DFT results

- W2MoVO8(010) (Cmmm, #65), 6.8 Å film: WC (remark: doubtful) D(E) averaged from about 0.2 eV below to about 0.2 eV above EF 0.456 states/eV per atom, spin polarization near the Fermi level -29.72 %, max. atomic spin moment ms 1.659 Bohr magnetons
- Ti2Ni (Fd-3m): rMS-RPBEl (remark: doubtful: it includes the strain energy of another functional's geometry) formation energy -0.30 eV/atom; vs measured: formation enthalpy = -83.68 kJ/mol (298 K)
- Hf4VS9Te (P3m1), neutral Hf vacancy (site 3 of 4), 45-atom cell: HISS total spin moment per cell 4.777 Bohr magnetons, max. atomic spin moment ms 1.825 Bohr magnetons
- ordered CdAl0.5Ga0.5BiTe (Pm, #6): PBEsol atomic volume 32.8 Å³ per atom
- Ag2TeI6 (P-31m, #162): rVV10 Hill shear modulus 5.88 GPa, polycrystalline Young's modulus (Hill) 15.98 GPa, stiffness matrix element C11 34.55 GPa, stiffness matrix element C12 15.22 GPa, stiffness matrix element C13 12.21 GPa
- BaCa4Pd5 (P4/mmm), Pt substituting for Pd (13-fold site), 1 in 20: r2SCAN substitution energy E_sub -0.59 eV
- MoTaS2Se2 (P-6m2), neutral S vacancy, 24-atom cell, from the pure elements: r2SCAN+D3(BJ) defect formation enthalpy ΔHf 3.02 eV
- MoSi2-type Ti2Pd (I4/mmm), W substituting for Pd, 11.1% W: GAM D(E) averaged from about 0.4 eV below to about 0.4 eV above EF 0.952 states/eV per atom